Relaxed structures from a DFT study of Al on Si's site at the Si core of the 90° Shockley partial in SiC (F-43m)

They can include metastable forms and reference structures, such as a clean host or a free molecule. Learned potentials proposed many of the starting structures, and made any amorphous part.

The defect in the dipole's cell (AlC288Si287, charge +1), relaxed in r2SCAN:
576
Lattice="15.0888 -15.1411 0.0158 16.9147 15.1411 -0.0209 0 0 12.3218" pbc="T T T"
C 15.715 -12.928 0.012
Si 17.461 -12.282 0.014
C 12.055 -10.419 0.012
C 17.397 -10.397 0.009
Si 13.837 -9.782 0.011
C 8.443 -7.886 0.019
C 13.824 -7.886 0.007
Si 10.242 -7.25 0.006
Si 15.608 -7.257 0.006
C 15.644 -5.365 0.003
C 20.927 -5.377 0.004
Si 22.701 -4.783 0.021
Si 6.612 -4.695 0.014
C 22.754 -2.899 0.022
C 27.849 -2.918 0.007
C 6.555 -2.792 0.01
Si 2.887 -2.196 0.014
C 2.637 -0.307 0.035
C 14.268 -0.316 -0.002
Si 0.82 0.322 0.006
Si 6.091 0.395 0.009
C 16.265 2.21 -0.006
C 27.27 2.155 0.006
Si 29.046 2.826 -0.005
C 12.844 4.75 -0.001
C 18.148 4.733 -0.001
C 23.548 4.68 0.029
Si 25.352 5.326 0.006
Si 14.621 5.372 -0.002
Si 19.949 5.355 0.004
C 9.341 7.243 -0.004
C 14.63 7.248 0.004
C 19.968 7.254 0.002
Si 11.104 7.854 0.018
Si 16.399 7.885 -0.001
Si 21.759 7.888 0.008
C 11.083 9.715 0.046
C 16.366 9.773 -0.004
C 21.74 9.794 -0.002
Si 12.83 10.355 0.004
Si 18.132 10.409 -0.006
C 18.042 12.299 -0.013
Si 14.475 12.906 -0.017
Si 23.544 2.754 0.065
Si 24.525 -2.323 0.169
C 25.058 -0.5 0.606
C 26.593 -0.495 1.316
C 13.056 -12.938 1.548
C 20.032 -10.36 1.534
Si 16.506 -9.772 1.549
C 11.131 -7.893 1.549
C 16.492 -7.885 1.545
C 21.775 -7.873 1.539
Si 12.93 -7.26 1.548
Si 23.546 -7.289 1.549
Si 18.261 -7.249 1.544
C 12.966 -5.356 1.546
C 18.292 -5.368 1.541
Si 20.067 -4.751 1.544
Si 9.365 -4.681 1.518
Si 14.772 -4.735 1.543
C 20.149 -2.867 1.537
C 9.404 -2.753 1.468
C 14.874 -2.84 1.541
Si 11.291 -2.187 1.514
Si 16.694 -2.208 1.534
C 22.171 -0.381 1.487
C 11.589 -0.288 1.53
C 16.925 -0.32 1.52
Si 13.459 0.348 1.533
Si 18.758 0.311 1.494
Si 30.179 0.31 1.512
Al 8.463 0.495 1.468
C 3.267 2.232 1.537
C 13.617 2.222 1.532
C 18.953 2.199 1.524
C 8.412 2.396 1.511
Si 20.792 2.804 1.531
Si 4.983 2.916 1.526
Si 15.415 2.852 1.534
C 15.485 4.735 1.538
C 20.843 4.708 1.542
C 26.244 4.662 1.54
C 10.216 4.783 1.535
Si 6.695 5.415 1.513
Si 11.979 5.379 1.546
Si 17.271 5.368 1.538
C 17.289 7.258 1.54
Si 13.746 7.872 1.546
Si 19.072 7.891 1.54
C 13.716 9.747 1.547
C 19.047 9.789 1.537
Si 15.466 10.394 1.536
Si 20.829 10.431 1.538
C 15.377 12.279 1.524
Si 17.116 12.929 1.525
C 16.897 14.82 1.519
Si 14.817 -12.297 1.552
C 14.74 -10.408 1.55
Si 11.132 -9.81 1.553
Si 7.544 -7.24 1.561
C 23.543 -5.443 1.557
C 7.55 -5.306 1.552
Si 25.293 -4.837 1.624
C 3.843 -2.807 1.559
Si 21.925 -2.271 1.551
Si 26.968 -2.33 1.554
Si 5.634 -2.149 1.573
C 5.391 -0.25 1.607
Si 3.494 0.353 1.562
Si 26.27 2.723 1.552
Si 10.163 2.932 1.551
Si 22.653 5.325 1.568
C 11.987 7.24 1.554
C 22.666 7.249 1.55
C 25.265 -2.995 1.714
C 24.383 2.105 1.656
Si 23.92 0.231 1.868
C 29.284 -0.338 3.012
Si 21.339 0.269 3.015
Si 27.405 0.263 2.963
Si 7.563 2.99 3.049
C 15.719 -12.928 3.091
Si 17.465 -12.284 3.097
C 12.052 -10.427 3.09
C 17.396 -10.401 3.089
Si 13.835 -9.786 3.089
Si 19.148 -9.755 3.085
C 8.442 -7.891 3.098
C 13.824 -7.89 3.086
C 19.131 -7.885 3.083
Si 15.608 -7.259 3.084
Si 20.894 -7.267 3.082
Si 10.237 -7.243 3.087
C 15.645 -5.368 3.081
C 20.903 -5.412 3.083
C 10.257 -5.315 3.078
Si 22.67 -4.843 3.09
Si 12.076 -4.712 3.083
Si 17.432 -4.736 3.08
Si 6.654 -4.65 3.1
C 22.677 -3.018 3.087
C 27.852 -2.904 3.101
C 12.15 -2.802 3.081
C 17.533 -2.848 3.075
C 6.655 -2.679 3.104
Si 2.877 -2.198 3.091
Si 14.009 -2.202 3.078
Si 19.325 -2.223 3.073
Si 8.605 -2.14 3.066
C 2.643 -0.305 3.086
C 9.116 -0.342 3.07
C 14.241 -0.312 3.081
C 19.542 -0.335 3.051
Si 0.831 0.323 3.07
Si 16.084 0.325 3.067
Si 10.825 0.351 3.123
C 11.001 2.233 3.071
C 16.269 2.21 3.069
C 21.654 2.156 3.094
C 27.245 2.161 3.065
C 5.815 2.366 3.085
Si 18.08 2.841 3.068
Si 29.035 2.815 3.062
Si 12.775 2.858 3.082
C 12.84 4.733 3.082
C 18.153 4.733 3.075
C 23.544 4.678 3.129
C 7.568 4.832 3.063
Si 25.352 5.321 3.088
Si 9.338 5.405 3.075
Si 14.614 5.364 3.081
Si 19.954 5.356 3.081
C 14.628 7.243 3.083
C 9.339 7.256 3.08
C 19.975 7.262 3.08
Si 11.108 7.85 3.101
Si 16.396 7.883 3.08
Si 21.771 7.9 3.087
C 11.093 9.7 3.128
C 16.363 9.77 3.076
C 21.765 9.825 3.079
Si 12.829 10.358 3.093
Si 18.129 10.406 3.075
C 18.035 12.296 3.065
Si 14.47 12.915 3.056
Si 6.014 0.524 3.232
Si 23.532 2.755 3.185
Si 24.358 -2.347 3.266
C 23.844 -0.513 3.73
Si 8.113 0.51 4.33
C 22.303 -0.501 4.402
C 26.737 -0.382 4.548
C 13.041 -12.942 4.623
Si 14.81 -12.303 4.63
C 14.735 -10.412 4.63
C 20.025 -10.355 4.638
Si 11.151 -9.788 4.631
Si 16.503 -9.774 4.629
C 11.142 -7.881 4.625
C 16.489 -7.888 4.625
C 21.774 -7.866 4.627
Si 12.935 -7.254 4.624
Si 18.258 -7.253 4.623
Si 23.545 -7.278 4.637
Si 7.543 -7.242 4.64
C 12.971 -5.354 4.617
C 18.287 -5.374 4.621
C 23.545 -5.425 4.643
C 7.55 -5.312 4.639
Si 20.06 -4.763 4.621
Si 9.367 -4.687 4.638
Si 14.774 -4.733 4.618
C 20.135 -2.89 4.617
C 3.813 -2.833 4.628
C 9.407 -2.77 4.648
C 14.878 -2.84 4.611
Si 21.907 -2.327 4.609
Si 26.963 -2.273 4.631
Si 5.581 -2.153 4.635
Si 16.693 -2.206 4.612
C 16.919 -0.318 4.604
Si 13.429 0.339 4.645
Si 18.734 0.316 4.593
Si 30.158 0.307 4.571
C 3.252 2.23 4.628
C 13.631 2.219 4.616
C 18.94 2.204 4.611
C 8.429 2.329 4.572
Si 15.418 2.848 4.613
Si 20.772 2.818 4.618
Si 26.34 2.803 4.638
Si 4.969 2.92 4.634
Si 10.185 2.911 4.609
C 15.489 4.734 4.618
C 20.836 4.718 4.625
C 26.28 4.707 4.623
C 10.211 4.772 4.61
Si 22.645 5.336 4.649
Si 6.69 5.42 4.607
Si 11.98 5.375 4.626
Si 17.273 5.365 4.617
C 11.987 7.237 4.637
C 17.289 7.255 4.619
C 22.663 7.254 4.632
Si 13.748 7.869 4.626
Si 19.07 7.885 4.62
C 13.719 9.742 4.627
C 19.04 9.779 4.615
Si 15.466 10.396 4.616
Si 20.817 10.418 4.617
C 15.375 12.285 4.602
Si 17.116 12.93 4.603
C 16.899 14.823 4.585
Si 25.303 -4.824 4.682
C 25.28 -2.974 4.739
Si 11.292 -2.163 4.651
C 5.175 -0.284 4.688
C 11.593 -0.274 4.688
Si 3.423 0.338 4.651
C 24.557 2.139 4.741
Si 24.99 0.257 4.953
C 7.805 -0.291 6.006
Si 21.511 0.26 6.044
Si 8.319 -2.152 6.111
Si 19.335 -2.219 6.148
C 19.626 -0.336 6.095
C 29.368 -0.341 6.128
Si 16.093 0.323 6.143
Si 27.571 0.261 6.082
C 21.686 2.157 6.135
Si 7.579 2.945 6.118
C 7.573 4.799 6.136
Si 9.339 5.394 6.149
C 18.036 12.297 6.148
Si 14.476 12.906 6.144
C 15.709 -12.928 6.173
Si 17.454 -12.284 6.178
C 12.056 -10.42 6.173
C 17.393 -10.397 6.171
Si 13.837 -9.783 6.171
Si 19.142 -9.736 6.168
C 8.444 -7.888 6.18
C 13.824 -7.886 6.166
C 19.135 -7.864 6.165
Si 10.244 -7.254 6.169
Si 15.608 -7.256 6.165
Si 20.902 -7.244 6.165
C 15.644 -5.364 6.161
C 20.926 -5.374 6.167
C 10.277 -5.344 6.159
Si 22.7 -4.783 6.182
Si 6.601 -4.704 6.176
Si 12.092 -4.725 6.16
Si 17.432 -4.733 6.16
C 22.754 -2.898 6.183
C 27.849 -2.917 6.168
C 6.526 -2.811 6.174
C 12.198 -2.831 6.154
C 17.535 -2.843 6.153
Si 2.879 -2.198 6.176
Si 14.034 -2.202 6.155
C 2.623 -0.309 6.197
C 14.299 -0.317 6.151
Si 0.815 0.321 6.167
Si 6.04 0.363 6.199
C 16.274 2.211 6.153
C 27.27 2.155 6.167
C 5.869 2.259 6.155
C 11.07 2.348 6.152
Si 18.077 2.844 6.151
Si 23.543 2.754 6.225
Si 29.046 2.825 6.156
Si 12.822 2.902 6.156
C 18.151 4.733 6.159
C 23.548 4.679 6.19
C 12.865 4.765 6.163
Si 25.352 5.325 6.167
Si 14.629 5.38 6.161
Si 19.949 5.354 6.164
C 9.339 7.246 6.157
C 14.636 7.255 6.165
C 19.966 7.251 6.163
Si 11.104 7.855 6.179
Si 16.401 7.888 6.16
Si 21.756 7.883 6.169
C 11.083 9.716 6.207
C 16.366 9.774 6.157
C 21.732 9.786 6.16
Si 12.83 10.356 6.165
Si 18.13 10.408 6.155
Si 24.525 -2.323 6.33
Si 10.914 0.502 6.284
C 25.059 -0.5 6.767
Si 8.814 0.51 7.331
C 26.593 -0.495 7.477
C 9.416 -2.741 7.617
C 22.169 -0.38 7.647
C 8.446 2.322 7.636
C 13.055 -12.938 7.71
Si 14.815 -12.298 7.714
C 14.739 -10.408 7.712
C 20.027 -10.363 7.695
Si 11.133 -9.812 7.715
Si 16.504 -9.771 7.711
C 11.133 -7.896 7.71
C 16.49 -7.884 7.706
C 21.773 -7.874 7.7
Si 12.932 -7.262 7.708
Si 23.544 -7.288 7.71
Si 7.546 -7.238 7.722
Si 18.259 -7.247 7.705
C 12.97 -5.36 7.704
C 18.29 -5.365 7.702
C 23.543 -5.442 7.718
C 7.554 -5.303 7.711
Si 9.371 -4.674 7.673
Si 14.774 -4.735 7.702
Si 20.065 -4.748 7.705
C 20.147 -2.864 7.697
C 3.829 -2.816 7.721
C 14.881 -2.84 7.699
Si 21.924 -2.27 7.712
Si 26.968 -2.33 7.715
Si 11.34 -2.161 7.676
Si 16.698 -2.205 7.694
Si 5.612 -2.149 7.735
C 11.765 -0.305 7.725
C 16.938 -0.318 7.677
Si 3.48 0.344 7.732
Si 13.506 0.328 7.7
Si 18.762 0.313 7.654
Si 30.18 0.31 7.675
C 3.258 2.229 7.699
C 13.646 2.218 7.695
C 18.957 2.2 7.686
Si 26.27 2.723 7.713
Si 20.794 2.805 7.692
Si 4.975 2.91 7.683
Si 15.425 2.852 7.695
Si 10.196 2.953 7.679
C 15.493 4.737 7.7
C 20.844 4.709 7.703
C 26.244 4.661 7.701
C 10.217 4.799 7.698
Si 22.654 5.326 7.729
Si 6.69 5.413 7.672
Si 11.987 5.385 7.701
Si 17.275 5.369 7.699
C 11.989 7.245 7.715
C 22.668 7.25 7.711
C 17.291 7.259 7.701
Si 13.749 7.875 7.706
Si 19.072 7.89 7.701
C 13.716 9.75 7.709
C 19.044 9.786 7.698
Si 15.466 10.395 7.697
Si 20.823 10.427 7.699
C 15.376 12.28 7.686
Si 17.115 12.929 7.687
C 16.898 14.82 7.685
Si 25.293 -4.836 7.785
C 5.329 -0.26 7.785
C 24.383 2.106 7.817
C 25.265 -2.994 7.875
Si 23.92 0.232 8.028
C 9.113 -0.28 9.046
Si 27.405 0.262 9.125
Si 19.146 -9.755 9.244
C 13.824 -7.891 9.248
C 19.13 -7.884 9.244
Si 15.608 -7.258 9.246
Si 20.893 -7.266 9.241
Si 10.239 -7.242 9.246
C 15.645 -5.366 9.243
C 20.902 -5.411 9.244
C 10.262 -5.314 9.232
Si 12.085 -4.719 9.241
Si 17.431 -4.734 9.242
C 22.676 -3.017 9.248
C 12.173 -2.817 9.242
C 17.533 -2.846 9.237
Si 14.03 -2.201 9.24
Si 19.325 -2.221 9.235
Si 8.609 -2.111 9.186
C 19.543 -0.333 9.214
C 29.284 -0.338 9.174
Si 0.831 0.323 9.24
Si 10.876 0.349 9.206
Si 16.114 0.324 9.235
Si 21.34 0.27 9.177
C 11.014 2.237 9.212
C 16.28 2.211 9.235
C 27.245 2.16 9.227
C 5.82 2.354 9.231
Si 18.086 2.843 9.231
Si 29.035 2.815 9.224
Si 12.787 2.86 9.224
Si 7.568 2.962 9.177
C 12.844 4.736 9.239
C 18.156 4.735 9.237
C 7.575 4.812 9.204
Si 25.352 5.322 9.249
Si 9.337 5.407 9.23
Si 14.617 5.365 9.238
Si 19.956 5.358 9.242
C 14.629 7.244 9.244
C 9.337 7.256 9.242
C 19.977 7.264 9.241
Si 16.397 7.883 9.24
Si 21.773 7.903 9.247
C 16.364 9.77 9.238
C 21.767 9.828 9.238
Si 18.128 10.406 9.236
C 18.034 12.296 9.229
Si 14.47 12.915 9.218
C 15.718 -12.928 9.254
Si 17.465 -12.285 9.258
C 12.052 -10.427 9.252
C 17.395 -10.401 9.251
Si 13.835 -9.787 9.25
C 8.443 -7.889 9.259
Si 22.669 -4.843 9.251
Si 6.658 -4.644 9.256
C 27.852 -2.904 9.263
C 6.658 -2.671 9.255
Si 2.876 -2.2 9.255
C 2.641 -0.307 9.263
C 14.307 -0.314 9.25
C 21.655 2.157 9.256
Si 23.533 2.755 9.346
C 23.545 4.679 9.29
Si 11.107 7.85 9.26
C 11.093 9.7 9.289
Si 12.829 10.359 9.254
Si 24.358 -2.347 9.427
Si 6.032 0.507 9.366
C 23.844 -0.513 9.891
Si 8.14 0.526 10.387
C 22.303 -0.501 10.563
C 26.736 -0.382 10.709
Si 30.158 0.307 10.734
C 8.424 2.336 10.709
Si 10.168 2.911 10.73
C 16.897 14.822 10.75
C 13.042 -12.942 10.786
Si 14.81 -12.302 10.792
C 14.736 -10.412 10.792
C 20.029 -10.357 10.793
Si 11.15 -9.788 10.792
Si 16.503 -9.774 10.79
C 11.141 -7.879 10.786
C 16.488 -7.888 10.787
C 21.776 -7.871 10.781
Si 12.936 -7.255 10.786
Si 18.258 -7.253 10.784
Si 23.546 -7.279 10.798
Si 7.545 -7.238 10.8
C 12.972 -5.356 10.781
C 18.286 -5.374 10.783
C 23.545 -5.426 10.804
C 7.555 -5.304 10.796
Si 20.06 -4.763 10.782
Si 25.302 -4.825 10.843
Si 9.372 -4.681 10.783
Si 14.776 -4.735 10.782
C 20.134 -2.89 10.779
C 3.825 -2.827 10.789
C 9.422 -2.753 10.775
C 14.882 -2.842 10.78
Si 21.907 -2.327 10.77
Si 26.962 -2.273 10.793
Si 5.599 -2.151 10.795
Si 11.304 -2.191 10.79
Si 16.698 -2.206 10.778
C 11.605 -0.297 10.788
C 16.93 -0.318 10.779
Si 3.444 0.341 10.817
Si 13.479 0.342 10.775
Si 18.74 0.316 10.762
C 3.262 2.231 10.788
C 13.623 2.22 10.775
C 18.943 2.205 10.776
Si 20.774 2.819 10.781
Si 26.34 2.803 10.799
Si 4.979 2.92 10.781
Si 15.421 2.851 10.772
C 15.487 4.734 10.779
C 20.837 4.72 10.787
C 26.28 4.707 10.784
C 10.211 4.768 10.766
Si 22.647 5.338 10.81
Si 6.695 5.413 10.755
Si 11.977 5.373 10.778
Si 17.273 5.367 10.778
C 11.986 7.235 10.797
C 17.289 7.256 10.78
C 22.665 7.258 10.792
Si 13.747 7.867 10.785
Si 19.072 7.887 10.781
C 13.719 9.74 10.788
C 19.043 9.782 10.776
Si 15.465 10.396 10.777
Si 20.823 10.422 10.777
C 15.375 12.285 10.764
Si 17.116 12.93 10.766
C 25.28 -2.974 10.9
C 5.217 -0.281 10.854
C 24.557 2.14 10.902
Si 24.99 0.258 11.114
C 8.022 -0.291 12.088
Si 21.513 0.26 12.207
Si 27.57 0.261 12.243
Si 19.147 -9.738 12.326
C 19.137 -7.866 12.325
Si 20.905 -7.248 12.323
C 10.272 -5.336 12.316
Si 12.09 -4.728 12.322
Si 17.432 -4.735 12.323
C 12.187 -2.827 12.318
C 17.536 -2.845 12.319
Si 8.365 -2.152 12.256
Si 14.028 -2.209 12.319
Si 19.337 -2.22 12.311
C 19.629 -0.337 12.261
C 29.365 -0.341 12.289
Si 16.088 0.323 12.311
Si 11.048 0.496 12.307
C 21.687 2.157 12.297
C 5.879 2.27 12.309
C 11.002 2.3 12.305
Si 18.076 2.844 12.313
Si 12.805 2.891 12.313
Si 7.589 2.956 12.278
C 7.574 4.806 12.288
Si 9.34 5.391 12.308
